Simulation summary

## KBaFe2O4 (I-4)
r2SCAN results
net magnetic moment: 0.12 μB/atom

## EuRhSi (P4/nmm)
r2SCAN results
volume: 20.4 Å³/atom